Crystal	Symmetry	Functional	Remark	Energy of formation [eV per atom]	lab value
Sn2TiS6	P-3m1	MACE-MPA-0 (machine-learned potential)	doubtful: it includes the strain energy of another functional's geometry	-0.64	-
Mg3PCl3	Pm-3m	PET-OMat-S (machine-learned potential)	-	-1.49	-
Pb4CdS4Se	Cm	PET-OMat-S (machine-learned potential)	-	-0.53	-
NiIr3Si4	R3	MACE-MPA-0 (machine-learned potential)	-	-0.56	-
Cr4NbC5	R-3m	MS2	doubtful: it includes the strain energy of another functional's geometry	0.10	-
Ga3Al3As4P2	Cm	PET-OMAD-S+D3(BJ) (machine-learned potential)	-	-0.35	-
GaScSi2O7	C2	MACE-MPA-0 (machine-learned potential)	-	-2.89	-
zirconium(IV) oxide (ZrO2)	C2/m	LAK	doubtful: it includes the strain energy of another functional's geometry	-3.76	ZrO2 (monoclinic, P21/c): formation enthalpy -1100 kJ/mol, or -3.8 eV/atom (298 K)
BiInCu3Au	P-6m2	LAK	doubtful: it includes the strain energy of another functional's geometry	0.28	-
InY3N4	C2/c	r2SCAN meta-GGA	-	-1.50	-
CoAgSn2	P-3m1	GGA-PBEsol	-	-0.05	-
IrPtSi	Pm	AM05	doubtful: it includes the strain energy of another functional's geometry	-0.52	-
BiAsPI	P3m1	DFT-LDA	doubtful: it includes the strain energy of another functional's geometry	-0.18	-
Ti2AlCuO6	R3	MACE-MPA-0 (machine-learned potential)	-	-2.69	-
Al4GeO8	C2/m	GGA-PBE	-	-2.70	-
Sn6Mn6Gd	P6/mmm	PBE+U	-	-0.12	-